r²SCAN gives rhombohedral In11Sc3Rb12O26 [R3] an average volume per atom of 15.5 Å3/atom.